Compound; Symmetry; System; Functional; Remark; Result
vapor-phase ligand metathesis of MoF5 with AlI3 giving MoF4I and AlFI2; -; -; ωB97X-D3(BJ); -; "Mo-F distance (reacting bond in the first reactant) 1.81 Å; Mo-F Mayer bond order (reacting bond in the first reactant) 0.96; Hirshfeld charge on the Mo in the first reactant 1.08 e; Al-I distance (reacting bond in the second reactant) 2.43 Å; Al-I Mayer bond order (reacting bond in the second reactant) 1.29; Hirshfeld charge on the Al in the second reactant 0.35 e"
β-Ga2O3; C2/m; P on O's site, on the O site with 4 Ga neighbours at a mean 2.01 Å, net spin 1 μB at charge +4 and 0 μB at charge +3; HISS; "it has rearranged away from the named sites; one charge is never the lowest (negative U); the same atoms are lower as another defect; an unsure charge correction"; "mass-weighted displacement ΔQ between the charge states (+4/+3) 7.03 amu^½ Å; largest displacement of an atom between the charge states (+4/+3) 0.77 Å"
V_As+2H defect near the interface of Al2O3 on In0.5Ga0.5As(001) with an As-terminated surface; -; 1.1 Å into the In0.5Ga0.5As from interface 1, the upper As-terminated (001) face of In0.5Ga0.5As against Al2O3; r2SCAN meta-GGA; "one site in one model; not checked against measurements"; "binding energy (positive if bound) relative to 2 free H atoms (charge +1 before and after) 5.15 eV; binding energy (positive if bound) relative to 2 free H atoms (charge 0 before and after) 5.15 eV; binding energy (positive if bound) relative to 2 free H atoms (charge -1 before and after) 5.24 eV; binding energy (positive if bound) relative to 2 free H atoms (Fermi level at the VBM of In0.5Ga0.5As) 5.15 eV; binding energy (positive if bound) relative to 2 free H atoms (Fermi level at mid-gap of In0.5Ga0.5As) 5.15 eV; binding energy (positive if bound) relative to 2 free H atoms (Fermi level at the CBM of In0.5Ga0.5As) 5.15 eV"
m-ZrO2; -; C atom occupying an O lattice site adjacent to an Y atom occupying a Zr lattice site, charge +3, at a 3-fold site of O, C1 symmetry, local vibrational mode: the 3rd highest of 3; r2SCAN meta-GGA; its lab check passed, but had no case like this; isotope shift of the harmonic wavenumber (¹³C in place of ¹²C at the defect's C) -4.7 cm-1
amorphous mixed oxide of indium, gallium and zinc in the atomic proportions 3:1:1; -; O atom (bonded to 3 In at 2.03 to 2.10 Å), defect-free, quenched sample 8; r2SCAN with semicore states; "such values missed their lab check; a learned potential made the glass"; quadrupole coupling C_Q of ¹⁷O 4.23 MHz
aqueous cleavage of the In-O bond of In(OH)2(H2O)-OSn(OH)3 (a cluster model of an oxide of In, Ga, Zn or Sn, such as IGZO or ITO) by water; -; 3 further explicit waters, in pure water, hydrolysis; r2SCAN-D4/SMD//B3LYP-D4; "this method missed its lab check; includes the metal's uptake of water; the metal may hold too few waters; forms with a further bridge, which can be much lower, were left out"; "Gibbs energy of the reactant complex relative to the separated reactants (25 °C) -107.7 kJ/mol; Gibbs energy of the transition state relative to the separated reactants (In-O breaks, 25 °C) -61.2 kJ/mol; Gibbs energy of the product complex relative to the separated reactants (25 °C) -82.8 kJ/mol"
dissociation of adsorbed SiH4 into adsorbed SiH3 and adsorbed H on Ni-terminated δ-Ni2Si(100), axes ordered b < a < c, at a CO precoverage of 5.7 nm⁻²; -; 1.05 nm² cell; optB88-vdW//rev-vdW-DF2; "the same calculation in rev-vdW-DF2 missed its lab check on clean surfaces' barriers; the layer rearranges into a higher form than its reference, and a lower one may exist; no saddle was found on the path"; "energy of the proposed path's top above the separately adsorbed products 0.01 eV; energy of the proposed path's top relative to the gas-phase reactant -1.18 eV; energy of the proposed path's top less that on the clean surface, both relative to the gas 0.27 eV"
HCOOH* → HCOO* + H* on Mo(110) precovered with 2.7 CH2CHCH2/nm²; -; 1.12 nm² cell; r2SCAN+rVV10//rev-vdW-DF2; "the same calculation in rev-vdW-DF2 missed its lab check on clean surfaces' barriers; any barrier to entering the layer is left out; further bonds break past the saddle"; energy of the transition state relative to the gas-phase reactant -1.33 eV
cubic BAs; F-43m; interstitial H, net spin 1 μB at charge 0 and 0 μB at charge -1, in a metastable form at charge 0; r2SCAN + one-dimensional multiphonon theory with HSE06 coupling; "from an extrapolated curve; other routes probably dominate; near or past the s-wave limit, so it only shows fast capture; such values missed their lab check badly, and real capture can be far faster"; direct multiphonon capture cross-section at 300 K (hole capture at charge -1) 1.2e-13 cm²
interstitial O near the interface of amorphous Al2O3 on amorphous InGaZn4O7; -; 4.3 Å into the amorphous InGaZn4O7 from interface 1, bonded to 1 Ga + 1 In + 2 Zn at charge 0, bonded to 2 Al + 1 In + 1 Zn at charge -2, Fermi level at the VBM of amorphous InGaZn4O7, against O2 molecules; HSE06 hybrid DFT; "one site in one model; includes a wider rearrangement of the stack; not converged with the cell's size; its depth differs with its charge; not checked against measurements"; formation energy (charge -2) 4.19 eV
CH4* on Al3Ta(110) (Al-terminated) with 17.9 Ta per nm² pre-adsorbed; -; 1.4 nm² cell; rev-vdW-DF2; "this method missed its lab check on clean surfaces; it binds differently on the clean surface"; change in adsorption energy from the clean surface (positive if weaker) -0.16 eV
a-Ga-Zn-O (cation ratio Ga:Zn = 2:1); -; O atom (neighbours Ga at 1.89 Å (which has 4 O), Ga at 1.90 Å (4 O), Ga at 2.00 Å (5 O)), defect-free, quenched sample 7, 1 eV broadening, energy scale calibrated to ZnO's measured peak; r2SCAN with a full core hole; "not checked against measurements; a learned potential made the glass"; "peak cross-section of the O K-edge absorption (1st of 3 peaks) 1.24 Mb; peak cross-section of the O K-edge absorption (2nd of 3 peaks) 1.40 Mb; peak cross-section of the O K-edge absorption (3rd of 3 peaks) 0.61 Mb"
HfZrO4; Pc; La on Zr's site next to a vacancy of O, an ordered alloy, in its lowest form at each charge; r2SCAN meta-GGA; not checked against measurements; "lowest principal value of the elastic dipole (positive if it expands the crystal) (charge -1, Fermi level at the valence band top) 7.9 eV; middle principal value of the elastic dipole (positive if it expands the crystal) (charge -1, Fermi level at the valence band top) 13.9 eV; highest principal value of the elastic dipole (positive if it expands the crystal) (charge -1, Fermi level at the valence band top) 15.6 eV"
transition state for P diffusion into Si-terminated TaSi2(10-12); -; 1.0 P atoms/nm², between its most stable site on the surface and that up to 2.15 Å deep; rev-vdW-DF2; -; "largest displacement of a host atom 1.60 Å; strain energy of the host lattice 4.91 eV"
Pt(111)/w-Al0.67Sc0.33N(0001)/Pt(111) capacitor in short circuit; -; 8 cation planes thick, ordered alloy with zigzag chains of the rarer cation, fcc Pt strained to fit the film, abrupt single-domain model, polarized from bottom to top, with one added H atom in the layer of cation plane 6 from the bottom, one per 55 Å², neutral cell, planes counted from the interface that the polarization points away from; r2SCAN+rVV10; not checked against measurements; "out-of-plane polar cation-anion offset in cation plane 7 0.58 Å; out-of-plane polar cation-anion offset in cation plane 8 0.63 Å"
Aurivillius-phase Ta2Bi2SrO9; Cmc2_1; C atom occupying a Bi lattice site; DD-RSH-CAM; "a charge may not be stable; a further charge may be stable; this method missed its lab check"; "highest stable charge 1 e; lowest stable charge -1 e"